Within HSEsol, CuAu2Zn (I-4m2, tetragonal) is found to have an atomic volume of 14.9 Å3/atom.